formula; space group; method; magnetic moment [μB/atom]
Y3Ru; Pnma, No. 62; DFT (r2SCAN); 0.0
PdAgSb; F-43m; r2SCAN+rVV10; 0.0
RbNaS; P4/nmm, No. 129; r2SCAN+rVV10; 0.0
Fe3AgN; Pm-3m; DFT (r2SCAN); 1.6